| compound | space group | system | theory | remark | result | experimental value |
|---|---|---|---|---|---|---|
| triclinic NbMn2CaO6 | P1 | - | r²SCAN | - | speed of sound (shear waves, polycrystal) 3.444 km/s; Debye temperature ΘD from the average sound velocity 503.9 K | - |
| trigonal SiP2O6F2 | P-3 | - | r2SCAN+D3(BJ) | - | V/N 11.2 Å^3/atom | - |
| ZnIrF6 | P-31c | - | GGA-PBEsol | without LO-TO splitting | maximum zone-center phonon frequency (no LO-TO splitting) 633 1/cm | - |
| TaSe2 | R-3m | +1.6% biaxial strain in the (0001) plane | LDA | - | theoretical band gap 0.00 eV | unstrained TaSe2 (phase not stated): band gap = 0 eV (a metal, no gap) |
| orthorhombic PdLi2Se2 | Cmc21 | - | GGA-PBEsol | doubtful: the gap is so narrow that the bands may be inverted | average electron effective mass 0.49 m₀ | - |
| tetragonal ReTa8 | I4/mmm | - | HSE | - | V/N 17.6 Å^3/atom | - |
| TlRbK2Cl4 | P2/m | - | PET-MAD-S 1.6 (machine-learned potential) | - | V/N 32.8 Å^3/atom | - |
| trigonal Al5InPSb5 | P3m1 | - | GGA-PBEsol | without LO-TO splitting | maximum zone-center phonon frequency (no LO-TO splitting) 414 1/cm | - |
| orthorhombic HfGeO4 (hafnium germanate) | Cmmm | - | LDA | doubtful: it includes the strain energy of another functional's geometry | enthalpy of formation -2.86 eV atom⁻¹ | - |
| rhombohedral Ga4CdSb4S | R3m | uniaxial [11-20] strain of +1.6% | HSE | - | V/N 28.5 Å^3/atom | - |
| cubic CrCaO3 | - | - | r²SCAN | not the ground state | ρ 4.407 g/cm³; average nearest-neighbour interatomic distance 2.031 Å; length of lattice vector a 3.751 Å; average distance from the Cr site to its 6 nearest neighbors 1.876 Å | - |
| tetragonal Cu2PtSc2 | I4/mmm | - | optB88-vdW | - | theoretical band gap 0.00 eV | - |
| tetragonal BiNiPd6 | P4/mmm | - | r²SCAN | doubtful: the run may have ended in a false, metastable or unconverged electronic or spin state | density of states within about 0.2 eV of the Fermi energy 1.010 states/eV per atom; spin polarization ratio near the Fermi energy -49.98 %; largest atomic spin magnetic moment 1.178 Bohr magnetons | - |
| Mg2LaRh | Cmcm | - | HSE | - | theoretical band gap 0.00 eV | - |
| monoclinic TiHfTe4 | P2/m | - | r2SCAN+D3(BJ) | - | density of states within about 0.2 eV of the Fermi energy 0.304 states/eV per atom; relative energy E_rel (reference: P2/c structure) 0.610 meV/atom | - |
| scheelite-type barium tungstate | - | (100) plane strained biaxially by -1% | LDA | - | theoretical band gap 4.63 eV | - |